| compound | space group | case | theory | remark | result |
|---|---|---|---|---|---|
| YGe2TaO8 | I-4m2, no. 119 | [001] axis strained by +4.5%, remaining dimensions unchanged | LAK | - | harmonic mean of the directional hole effective masses 5.192 m_e; elastic strain energy 29.74 meV per atom; tension-positive uniaxial stress 17.40 GPa |
| Cd3Hg2S5 | Imm2, no. 44 | - | PBEsol | doubtful: the gap is so narrow that the bands may be inverted | harmonic mean of the directional hole effective masses 0.124 m_e |
| C10H3Br2Cl2IN2 | P1 | - | r²SCAN+D3(BJ) | doubtful | harmonic mean of the directional hole effective masses 8.810 m_e |
| C10H10O4Te2 | P-1, no. 2 | pressure: 1.5 GPa | r²SCAN+D3(BJ) | - | harmonic mean of the directional hole effective masses 0.958 m_e |
| ScAl3S4F4 | P3m1, no. 156 | - | LDA | doubtful | harmonic mean of the directional hole effective masses 2.934 m_e |
| NaAlSTe | I212121, no. 24 | - | PBEsol | doubtful | harmonic mean of the directional hole effective masses 0.504 m_e |
| Hg3Mg5S7Se | P3m1, no. 156 | biaxially strained by +1% in the (0001) plane | PBEsol | - | harmonic mean of the directional hole effective masses 0.331 m_e; elastic strain energy 1.319 meV per atom; mean in-plane normal stress in the tension-positive convention 0.907 GPa |
| SrPb2Hf3O9 | Cmmm | - | r2SCAN | doubtful | harmonic mean of the directional hole effective masses 1.590 m_e |
| CdPb4Se5 | I4/mmm | - | r2SCAN | - | harmonic mean of the directional hole effective masses 0.243 m_e; Voigt–Reuss–Hill shear modulus 24.94 GPa; isotropic Young's modulus in the Voigt–Reuss–Hill (VRH) scheme 63.57 GPa; elastic stiffness c11 82.06 GPa; elastic stiffness c12 45.46 GPa |
| Zn2SiO4-V | Imma, no. 74 | - | PBEsol | - | harmonic mean of the directional hole effective masses 1.191 m_e |
| Cs2PbF2Br4 | I4/mmm, no. 139 | - | r2SCAN | doubtful | harmonic mean of the directional hole effective masses 1.105 m_e |
| BiSF | P63mc, no. 186 | - | LDA | - | harmonic mean of the directional hole effective masses 0.686 m_e |
| Al2TiO5 | Pnnm, no. 58 | - | WC | doubtful | harmonic mean of the directional hole effective masses 3.917 m_e |
| GeBr4 | C2/c | at 8 GPa | PBEsol+D3 | - | harmonic mean of the directional hole effective masses 0.517 m_e |
| Cd3Mg2Te5 | R3m, no. 160 | biaxially strained by +0.8% in the (0001) plane | LAK | - | harmonic mean of the directional hole effective masses 0.347 m_e |
| Mg4S2SeTe | P-4m2, no. 115 | - | r2SCAN | - | harmonic mean of the directional hole effective masses 0.690 m_e; Voigt–Reuss–Hill shear modulus 17.97 GPa; isotropic Young's modulus in the Voigt–Reuss–Hill (VRH) scheme 48.26 GPa; elastic stiffness c11 82.99 GPa; elastic stiffness c12 28.72 GPa |